With LDA on r2SCAN+rVV10 geometries, we obtain for a shorted capacitor of polar (Pca21) Hf0.5Zr0.5O2 (001) between O-ended RuO2(100) electrodes (8 cation planes thick, ordered alloy, rutile RuO2 strained to fit the film, abrupt single-domain model, polarization counted from cubic fluorite, with 1/2 H added for each outermost cation at its top interface, polarized away from the top interface) (remark: not checked against measurements; sensitive to spin) an electric field in the film perpendicular to the interfaces (positive in the polarisation direction) of -5.7 MV/cm.
Calculations on a shorted capacitor of polar (Pca21) Hf0.5Zr0.5O2 (001) between W(110) electrodes (8 cation planes thick, ordered alloy, bcc W strained to fit the film, abrupt single-domain model, polarization counted from cubic fluorite, with Al in place of all the outermost cations and 1/2 O removed for each outermost cation at its top interface, polarized toward the top interface) with LDA on r2SCAN+rVV10 geometries (remark: not checked against measurements) yield an electric field in the film perpendicular to the interfaces (positive in the polarisation direction) of 0.6 MV/cm.
Calculations on t-PbZr0.5Ti0.5O3(001) (space group P4mm) between TiC(001) electrodes in short circuit (16 cation planes thick, ending in (Zr,Ti)O2 below and PbO above, ordered alloy, rock-salt TiC strained to fit the film, abrupt single-domain model, polarized toward the top interface) with PBEsol on r2SCAN+rVV10 geometries (remark: not checked against measurements; the electrode is strained by up to 7.7%; carriers spilled into the film in r2SCAN+rVV10, so barriers and fields reflect a pinned band edge, not the interface) yield an electric field in the film perpendicular to the interfaces (positive in the polarisation direction) of -3.1 MV/cm.
Calculations on a shorted capacitor of tetragonal (P4mm) PbZr0.5Ti0.5O3 (001) between Rh(001) electrodes (16 cation planes thick, ending in (Zr,Ti)O2 below and PbO above, ordered alloy, fcc Rh strained to fit the film, single domain, polarized away from the top interface) with r2SCAN+rVV10 (remark: not checked against measurements; the electrode is strained by up to 6.0%; an interface reacted) yield an electric field in the film perpendicular to the interfaces (positive in the polarisation direction) of -1.3 MV/cm.
Calculations on an MFM capacitor at V = 0 (film: Pca21 ZrO2 (001), both electrodes: Pd (111)) (t_FE = 8 cation layers, Pd (fcc) strained to the FE, abrupt interfaces, single domain, P referenced to Fm-3m fluorite) with PBEsol in Quantum ESPRESSO on r2SCAN+rVV10 geometries (remark: not checked against measurements; the electrode is strained by up to 5.9%) yield an electric field in the film perpendicular to the interfaces (positive in the polarisation direction) of 3.7 MV/cm.
Calculations on a wurtzite Al0.67Sc0.33N(0001) film sandwiched between two Mo(110) electrodes under short-circuit boundary conditions (8 cation planes thick, ordered alloy with zigzag chains of the rarer cation, bcc Mo strained to fit the film, abrupt single-domain model, with 1 N removed and 1 O added for each outermost cation at its top interface, polarized away from the top interface) with TASK on r2SCAN+rVV10 geometries (remark: not checked against measurements) yield an electric field in the film perpendicular to the interfaces (positive in the polarisation direction) of 3.1 MV/cm.
With self-consistent HSE06 on r2SCAN+rVV10 geometries, we obtain for an MFM capacitor at V = 0 (film: Pca21 HfO2 (001), both electrodes: Al (111)) (t_FE = 8 cation layers, Al (fcc) strained to the FE, abrupt interfaces, single domain, P referenced to Fm-3m fluorite) (remark: not checked against measurements; the electrode is strained by up to 7.3%; a hybrid is unreliable in the metal) an electric field in the film perpendicular to the interfaces (positive in the polarisation direction) of 1.3 MV/cm.
With PBEsol on r2SCAN+rVV10 geometries, we obtain for a shorted capacitor of polar (Pca21) HfO2 (001) between Mo(110) electrodes (8 cation planes thick, bcc Mo strained to fit the film, abrupt single-domain model, polarization counted from cubic fluorite, with 1 O added for each outermost cation at its top interface, polarized toward the top interface) (remark: not checked against measurements) an electric field in the film perpendicular to the interfaces (positive in the polarisation direction) of 0.2 MV/cm.
With LDA on r2SCAN+rVV10 geometries, we obtain for a shorted capacitor of polar (Pca21) Hf0.5Zr0.5O2 (001) on Ti-ended TiN(111) and under Ta-ended TaN(111) (8 cation planes thick, ordered alloy, rock-salt TiN and rock-salt TaN strained to fit the film, abrupt single-domain model, polarization counted from cubic fluorite, polarized toward the top interface) (remark: not checked against measurements) an electric field in the film perpendicular to the interfaces (positive in the polarisation direction) of 4.1 MV/cm.
Calculations on a wurtzite GaN(0001) film sandwiched between two V(110) electrodes under short-circuit boundary conditions (N = 8 cation layers, bcc V electrodes in-plane strained to the film, one domain) with RPBE on r2SCAN+rVV10 geometries (remark: not checked against measurements; an interface reacted; a band edge is near the Fermi level in r2SCAN+rVV10, so carriers may spill into the film) yield an electric field in the film perpendicular to the interfaces (positive in the polarisation direction) of 5.9 MV/cm.
With r2SCAN+rVV10, we obtain for a shorted capacitor of tetragonal (P42/nmc) ZrO2 (100) between O-ended IrO2(100) electrodes (8 cation planes thick, clamped to the polar phase's lattice, pseudocubic indices, fourfold axis in the plane along the polar phase's long axis, rutile IrO2 strained to fit the film, single domain) (remark: not checked against measurements) an absolute value of the out-of-plane field E_z in the film of 0.0 MV/cm.
Calculations on the short-circuited CoSi2/o-Hf0.5Zr0.5O2/CoSi2 heterostructure (polar Pca2_1 phase, Si-terminated electrodes, all layers (001)-oriented) (8 cation planes thick, ordered alloy, fluorite-type CoSi2 strained to fit the film, abrupt single-domain model, polarization counted from cubic fluorite, with 1 O removed for each outermost cation at its top interface, polarized away from the top interface) with PBEsol on r2SCAN+rVV10 geometries (remark: not checked against measurements; the electrode is strained by up to 5.1%) yield an electric field in the film perpendicular to the interfaces (positive in the polarisation direction) of 0.7 MV/cm.